{"formula": "Na2SnZrSe4", "sg": "P2/m", "xc": "OFR2", "atomic volume [Å³/atom]": 24.0}